Calculated properties

Si dangling bond (Si_3≡Si•) with added O near the Al$_{2}$O$_{3}$/Si(001) interface, top interface Al$_{2}$O$_{3}$/Si(001), no. 1, 0.9 Å on the Si side by r2SCAN (remark: one site in one model; the site was built around H, so may be tight; a lower structure may be missing; the passivant also bonds to other atoms; not checked against measurements) -> binding energy E$_{b}$ referenced to an isolated O atom, positive for a bound state, with the defect charge unchanged at -1 6.67 eV, O binding energy with respect to the isolated atom, Fermi energy at the valence-band edge of Si (positive if binding is favourable) 6.29 eV, dissociation energy to release a free O atom with the Fermi level at midgap of Si (positive if bound) 6.67 eV, binding energy relative to an isolated O atom with the Fermi level at the Si conduction band minimum (positive = bound) 6.67 eV
dangling bond on a Si atom bonded to three Si, with added O, near the interface of nitrided SiO$_{2}$ on Si(001), distance from interface 1 into the Si: 1.4 Å by HISS (remark: one site in one model; the site was built around H, so may be tight; a lower structure may be missing; the passivant also bonds to other atoms; not checked against measurements) -> binding energy E$_{b}$ referenced to an isolated O atom, positive for a bound state, with the defect charge unchanged at -1 6.15 eV, binding energy relative to an isolated O atom with the Fermi level at the Si conduction band minimum (positive = bound) 6.15 eV